Computed values

amorphous InGaZnO$_4$, O atom (neighbours Ga at 1.85 Å (which has 4 O), Ga at 1.95 Å (5 O), In at 2.11 Å (4 O); 2.51 Å from the defect) at an O vacancy (charge +1; the missing O was bonded to 3 In and 1 Ga; nearest metals In at 2.1 Å, In at 2.2 Å, In at 2.3 Å, Ga at 2.3 Å and Ga at 3.3 Å) by HSE06 on r2SCAN geometries (remark: a learned potential made the glass; it may ionize in a larger cell; this form is never the stable one in HSE06) → s-orbital spin population in the atom's PAW sphere 0.008 electrons, atomic p spin population (PAW sphere) 0.029 electrons